gaseous MnCp(CO)(OH2), name: aqua(carbonyl)(cyclopentadienyl)manganese by r²SCAN-D4//ωB97X-D3(BJ) (remark: a ground state's spin is unsure) -> triplet–quintet electronic energy gap, E(triplet) − E(quintet) -0.25 eV
PtSSe/HfS₂ heterobilayer (top/bottom) in AbC/AcB stacking, upper layer S-Pt-Se bottom to top, registry given bottom first, anions in caps, strained to a shared lattice constant a by LDA (remark: not checked against measurements) -> distance from the top atomic plane of the lower layer to the bottom atomic plane of the upper layer 2.806 Å, potential step ΔV (upper minus lower vacuum) 600.3 mV, interlayer shear mode frequency in the rigid-layer approximation 16.0 1/cm, rigid-layer breathing mode frequency 32.8 1/cm
beta-Si₃N₄ [P6₃/m, no. 176], Hᵢ–Mg_{Si}, M_tot = 1 μ_B at q = 0, M_tot = 0 μ_B at q = -1, metastable state at q = 0 by HISS (remark: from an extrapolated curve; such barriers missed their lab check, and real ones can be far lower) -> classical barrier for hole capture at charge state -1 (configuration-coordinate diagram) 0.00 eV, ΔEb for h⁺ capture (Marcus), initial charge state -1 0.00 eV
β-ZrF4(100) with one added ZrF4 unit, reaction Zr(OH)* + 3 F* → ZrF3(OH)(g) at the added Zr atom (originally bonded to 6 F), 1.54 nm² cell by r²SCAN+rVV10 (remark: not checked against measurements) -> etch product desorption energy 2.34 eV
amorphous gallium-zinc oxide (5:1 Ga:Zn), H atom (neighbours Ga at 1.74 Å (which has 4 O), Ga at 1.78 Å (4 O); nearest O at 2.43 and 2.44 Å) at an O vacancy holding one H (charge +1; as H on metal; the missing O was bonded to 3 Ga; nearest metals Ga at 1.8 Å, Ga at 1.8 Å, Ga at 2.0 Å, Zn at 2.9 Å and Ga at 3.0 Å) by r2SCAN (remark: such values missed their lab check, which had only other elements; a learned potential made the glass) -> NQCC C_Q for ²H 0.068 MHz, asymmetry parameter η of the electric field gradient tensor 0.04
TiSi [Pnma, no. 62], Sn_{Ti}, element-rich limits at μi = μi(pure element) or where a vacancy formation energy reaches zero, other compounds neglected by PBEsol on r²SCAN geometries (remark: not checked against measurements) -> heat of solution of bulk tin at the Ti-rich limit 4.61 eV, heat of solution of bulk tin at the Si-rich limit 2.90 eV
low-cristobalite SiO₂(101) carrying 4.9 single (Q³) SiOH groups per 100 Å², reaction O-AlMe(OiPr)* + NH2 → O-AlMe(OCMe2)* + NH3 (hydrogen abstraction by a radical; following O-H* + AlMe2(OiPr) → O-AlMe(OiPr)* + CH4; the grafted Al is bonded to one O and one OH of the surface), 1.63 nm² surface cell by transition-state theory on HSE06-D3(BJ)//r²SCAN+rVV10 (remark: not checked against measurements; depends by tenths of an eV on whether the radical is hydrogen-bonded; depends on whether the radical takes a hydrogen bond; the saddle may be that of another motion) -> log10(k/s⁻¹) from the adsorbed state at 100 °C 11.0, log10(k/s⁻¹) from the adsorbed state at 200 °C 11.5, log10(k/s⁻¹) from the adsorbed state at 300 °C 11.8, log10(k/s⁻¹) from the adsorbed state at 400 °C 12.0
Cu [Fm3̄m, no. 225], ordered alloy with Ni substituting for 1 of 16 Cu atoms, neutral Cu₁₅Ni cell of space group Im-3m, uniaxial tension along [110], other stress components relaxed by r2SCAN -> transverse strain along [001] at 10% tensile strain -9.9 %